First-principles data

Q: What does DFT (LDA) give for Co substituting for Cr in SrCrNiP2 (space group I-4m2) (1 in 5)?
A: The density of states N(E) averaged over approximately EF ± 0.4 eV is 0.593 states/eV per atom.

Q: What does DFT-r2SCAN give for the (0 0 1) Cs2PaF7 surface (space group C2/c) (10.4 Å thick film)?
A: The electron affinity is 3.60 eV.

Q: What does DFT-HSE06 give for the (0 1 0) KCl2 surface (space group C2/m) (6.5 Å thick film)?
A: The computed band gap Eg is 3.95 eV.

Q: What does DFT-r2SCAN give for As substituting for Zn in ZnO2 (space group Pa-3) (1 in 16) (remark: doubtful)?
A: The ΔE_sub is 4.44 eV.

Q: What does DFT-r2SCAN give for neutral V(Ca) (3-fold site) in Ca5SbP2 (space group I4/mcm) (cell size N_atoms = 32)?
A: The density of states N(E) averaged over approximately EF ± 0.4 eV is 0.214 states/eV per atom.

Q: What does r2SCAN+SOC give for the (1 1 0) ordered SrMg0.5Zn0.5 surface (space group P4/mmm) (13.7 Å thick film)?
A: The work function Φ is 2.72 eV.

Task: estimate the DFT-HSE06 result for As(Te) (3-fold site) in AgTe3I (space group Pmna) (on 1 of 24 sublattice sites) (remark: doubtful: it includes the strain energy of another functional's geometry).
Answer: ΔE_sub 1.12 eV

Q: What does HSE03 give for body-centered cubic Au?
A: The density of states N(E) averaged over approximately EF ± 0.4 eV is 0.246 states/eV per atom.

Q: What does DFT-HSE06 give for Pb3CdS2Te2 (space group Pm)?
A: The computed largest gap near EF is 0.792 eV and the computed energy separation between the highest filled and lowest empty states is 0.792 eV.

Task: estimate the SevenNet-l3i5 (machine-learned potential) result for O(N) in BaPdN (space group P42/mmc) (on 1 of 8 sublattice sites).
Answer: ΔE_sub -2.64 eV

Task: estimate the DFT-r2SCAN result for Ba2SrAg2 (space group P4/mbm).
Answer: cell parameter a 8.891 angstrom and lattice parameter c 4.875 angstrom

Task: estimate the DFT-r2SCAN result for BeNa2SiSe4 (space group I-4).
Answer: mh* (harmonic average over directions) 0.550 m₀

Task: estimate the MVS result for neutral Se(Ag) in SrAgCrSe3 (space group P21/m) (cell size N_atoms = 24) (remark: doubtful: the moment doesn't fit the electron count, so bands are partly filled on this k-mesh).
Answer: total magnetic moment per cell 12.33 μB and maximum local spin moment 3.439 μB

Task: estimate the r2SCAN+D3(BJ)-ATM result for Au(Ga) in corundum-type Ga2O3 (on 1 of 16 sublattice sites).
Answer: total magnetic moment per cell 2 μB and maximum local spin moment 0.906 μB

Task: estimate the DFT-PBEsol result for neutral H(i) in MgCdZnSe3 (space group Imm2) (cell size N_atoms = 30).
Answer: total magnetic moment per cell 1 μB and maximum local spin moment 0.406 μB

Task: estimate the DFT-PBEsol result for Na6CdGe2 (space group C2/m).
Answer: cell volume per atom 26.0 Å^3/atom

Q: What does DFT-PBEsol give for In4Sc2Ag5Pd (space group I4mm)?
A: The E_form is -0.24 eV atom⁻¹.

Q: What does DFT-r2SCAN give for a two-dimensional (2D) nanosheet of AgBrCl (remark: doubtful)?
A: The work function Φ is 6.51 eV.

Q: What does DFT-PBEsol give for the (100) surface of Au2In (space group Cmc21) (4.4 Å film) (remark: doubtful: the cells may differ in a second way, such as a distortion that only some of them made, so their differences needn't come from the stated change)?
A: The work function Φ is 4.36 eV.

Task: estimate the HSEsol result for neutral Sc(Pd) in Sc4RhPt2Pd (space group R-3m) (cell size N_atoms = 32).
Answer: density of states N(E) averaged over approximately EF ± 0.4 eV 0.548 states/eV per atom

Task: estimate the DFT-r2SCAN result for ordered MnNi5Al1.5Ga0.5 (space group Amm2).
Answer: net magnetic moment μ 0.60 μB/atom

Q: What does DFT-r2SCAN give for the (11-20) surface of Zr4GeC2As (space group P-6m2) (5.0 Å film)?
A: The average nearest-neighbor distance is 2.325 angstrom, the film thickness (nucleus to nucleus) is 4.178 angstrom and the min. internuclear distance is 2.167 angstrom.

Task: estimate the DFT-r2SCAN result for FrAlGe (space group P4/nmm).
Answer: cell parameter a 4.344 angstrom and lattice parameter c 10.12 angstrom

Task: estimate the vdW-DF3-opt1 result for the (1 1 0) Zr5AgIn4 surface (space group P4/mmm) (8.8 Å thick film) (remark: doubtful: it includes the strain energy of another functional's geometry).
Answer: surface energy σ 1.54 J m⁻²